First-principles data

the gas-phase dissociative ionization e⁻ + toluene → C7H7⁺ (SMILES Cc1[c]cccc1) + H + 2 e⁻ was studied in r2SCAN-D4//ωB97X-D3(BJ), where its thermochemical threshold energy at 0 K equals 12.52 eV.
the gas-phase dissociative electron attachment e⁻ + MoMeCl2 → MoCl2 + CH3⁻ was studied in B2GP-PLYP-D3(BJ)//ωB97X-D3(BJ) (remark: not checked against measurements), where its thermochemical threshold energy at 0 K equals 2.53 eV.
the gas-phase dissociative ionization e⁻ + Zn(NEt2) → Zn + NEt2⁺ (rearranged) + 2 e⁻ was studied in CCSD(T)//ωB97X-D3(BJ) (remark: not checked against measurements), where its thermochemical threshold energy at 0 K equals 5.76 eV.
the gas-phase dissociative ionization e⁻ + GaH2(NHMe) → GaH2⁺ + NHMe + 2 e⁻ was studied in ωB97M-V//ωB97X-D3(BJ) (remark: not checked against measurements), where its thermochemical threshold energy at 0 K equals 10.61 eV.
the gas-phase dissociative electron attachment e⁻ + GeHMeCl → GeHCl + CH3⁻ was studied in CCSD(T)//ωB97X-D3(BJ) (remark: not checked against measurements), where its thermochemical threshold energy at 0 K equals 1.70 eV.
the gas-phase dissociative ionization e⁻ + Ir(thd) → Ir⁺ + thd + 2 e⁻ (thd: 2,2,6,6-tetramethyl-3,5-heptanedionato) was studied in PBE0-D3(BJ)//ωB97X-D3(BJ) (remark: not checked against measurements; includes a large, rough spin-orbit shift; a ground state's spin is unsure), where its thermochemical threshold energy at 0 K equals 12.11 eV.
Within CCSD(T)//ωB97X-D3(BJ), the SiH2ClSiH2 + H⁻ channel of DEA to gaseous Si2H5Cl (parent molecule: chlorodisilane) (remark: not checked against measurements) is found to have a thermochemical threshold energy at 0 K of 3.04 eV.
the gas-phase reaction of a free electron with CF3CH=CHCF3 to produce the negative ion CF3CHCHCF2⁻ and one F atom (parent molecule: (E)-1,1,1,4,4,4-hexafluoro-2-butene) was studied in CCSD(T)//ωB97X-D3(BJ) (remark: not checked against measurements), where its thermochemical threshold energy at 0 K equals 3.33 eV.
the gas-phase dissociative electron attachment e⁻ + Si(vinyl)Cl3 → Si(vinyl)Cl2⁻ + Cl was studied in PBE0-D3(BJ)//ωB97X-D3(BJ) (remark: not checked against measurements), where its thermochemical threshold energy at 0 K equals 2.46 eV.
the gas-phase dissociative electron attachment e⁻ + InMeI → InMe + I⁻ was studied in PBE0-D3(BJ)//ωB97X-D3(BJ) (remark: not checked against measurements), where its thermochemical threshold energy at 0 K equals -1.18 eV.
the ionizing collision of an electron with a free WO2I molecule producing WO2 + I⁺ + 2e was studied in r2SCAN-D4//ωB97X-D3(BJ) (remark: not checked against measurements; includes a large, rough spin-orbit shift), where its thermochemical threshold energy at 0 K equals 13.95 eV.
the gas-phase dissociative electron attachment e⁻ + SiMe3(NHMe) → SiMe2(NHMe) + CH3⁻ was studied in ωB97M-V//ωB97X-D3(BJ) (remark: not checked against measurements), where its thermochemical threshold energy at 0 K equals 3.91 eV.
the ionizing collision of an electron with a free GeCl3(OCH2CF3) molecule producing GeCl2(OCH2CF3) + Cl⁺ + 2e was studied in ωB97M-V//ωB97X-D3(BJ) (remark: not checked against measurements), where its thermochemical threshold energy at 0 K equals 16.79 eV.
Within r2SCAN-D4//ωB97X-D3(BJ), electron-impact ion-pair formation from gas-phase SiHBrI2 giving SiHI2⁺ and Br⁻ (remark: not checked against measurements) is found to have a thermochemical threshold energy at 0 K of 7.80 eV.
Within ωB97M-V//ωB97X-D3(BJ), the gas-phase dissociative electron attachment e⁻ + Au(PH3) → Au⁻ + PH3 (remark: not checked against measurements) is found to have a thermochemical threshold energy at 0 K of -1.15 eV.
Within PBE0-D3(BJ)//ωB97X-D3(BJ), the ionizing collision of an electron with a free AlCl2(NH3) molecule producing AlCl(NH3) + Cl⁺ + 2e (remark: not checked against measurements) is found to have a thermochemical threshold energy at 0 K of 16.77 eV.
the gas-phase dissociative electron attachment e⁻ + GeH2Me → GeH2 + CH3⁻ was studied in PBE0-D3(BJ)//ωB97X-D3(BJ) (remark: not checked against measurements), where its thermochemical threshold energy at 0 K equals 2.30 eV.
the gas-phase ion-pair formation e⁻ + MgEtCl → MgCl⁻ + C2H5⁺ + e⁻ was studied in r2SCAN-D4//ωB97X-D3(BJ) (remark: not checked against measurements), where its thermochemical threshold energy at 0 K equals 9.00 eV.
the gas-phase dissociative ionization e⁻ + SiF3(OH) → SiF3⁺ + OH + 2 e⁻ was studied in ωB97M-V//ωB97X-D3(BJ) (remark: not checked against measurements), where its thermochemical threshold energy at 0 K equals 14.97 eV.
the gas-phase dissociative ionization e⁻ + ZnCl(OMe) → Zn(OMe)⁺ + Cl + 2 e⁻ was studied in PBE0-D3(BJ)//ωB97X-D3(BJ) (remark: not checked against measurements), where its thermochemical threshold energy at 0 K equals 12.81 eV.
Within CCSD(T)//ωB97X-D3(BJ), the gas-phase dissociative ionization e⁻ + SiEt2Cl2 → SiEt2Cl⁺ + Cl + 2 e⁻ (remark: not checked against measurements) is found to have a thermochemical threshold energy at 0 K of 11.51 eV.
I⁻ formation via the gas-phase ion-pair process CI + e → I⁻ + C⁺ + e was studied in ωB97M-V//ωB97X-D3(BJ) (remark: not checked against measurements), where its thermochemical threshold energy at 0 K equals 10.93 eV.
Within CCSD(T)//ωB97X-D3(BJ), the gas-phase dissociative ionization e⁻ + GaCl(OiPr) → Ga(OiPr)⁺ + Cl + 2 e⁻ (remark: not checked against measurements) is found to have a thermochemical threshold energy at 0 K of 11.06 eV.
Within PBE0-D3(BJ)//ωB97X-D3(BJ), the gas-phase dissociative ionization e⁻ + GaMe(hfac) → GaMe⁺ + hfac + 2 e⁻ (hfac: hexafluoroacetylacetonato) (remark: not checked against measurements) is found to have a thermochemical threshold energy at 0 K of 11.12 eV.
dissociative electron capture by gaseous Al(CF3)Cl to give Al(CF3)⁻ and atomic chlorine was studied in PBE0-D3(BJ)//ωB97X-D3(BJ) (remark: not checked against measurements), where its thermochemical threshold energy at 0 K equals 2.77 eV.
Within PBE0-D3(BJ)//ωB97X-D3(BJ), the gas-phase ion-pair formation e⁻ + SiCl3(OPh) → SiCl2(OPh)⁺ + Cl⁻ + e⁻ (remark: not checked against measurements) is found to have a thermochemical threshold energy at 0 K of 8.50 eV.
the electron-induced dipolar dissociation of gaseous SnH(NH2)3 into SnH(NH2)2⁺ and NH2⁻ was studied in CCSD(T)//ωB97X-D3(BJ) (remark: not checked against measurements), where its thermochemical threshold energy at 0 K equals 9.13 eV.
Within B2GP-PLYP-D3(BJ)//ωB97X-D3(BJ), the gas-phase dissociative electron attachment e⁻ + SnH2(OMe2) → SnH2⁻ + Me2O (remark: not checked against measurements) is found to have a thermochemical threshold energy at 0 K of -0.43 eV.
the NBr2 + H⁻ channel of DEA to gaseous NHBr2 was studied in PBE0-D3(BJ)//ωB97X-D3(BJ) (remark: not checked against measurements), where its thermochemical threshold energy at 0 K equals 2.73 eV.
Within CCSD(T)//ωB97X-D3(BJ), the gas-phase dissociative ionization e⁻ + MoO2Me → MoO2⁺ + CH3 + 2 e⁻ (remark: not checked against measurements; some of this molecule's thresholds have a large triples correction) is found to have a thermochemical threshold energy at 0 K of 11.48 eV.
the gas-phase dissociative ionization e⁻ + Zr(NEt2) → Zr⁺ + NEt2 + 2 e⁻ was studied in r2SCAN-D4//ωB97X-D3(BJ) (remark: not checked against measurements; a ground state's spin is unsure; an atom's spin-orbit lowering may be too small), where its thermochemical threshold energy at 0 K equals 9.72 eV.
Within B2GP-PLYP-D3(BJ)//ωB97X-D3(BJ), the gas-phase dissociative ionization e⁻ + P(tBu)Cl2 → PCl2 + tBu⁺ + 2 e⁻ (remark: not checked against measurements) is found to have a thermochemical threshold energy at 0 K of 9.44 eV.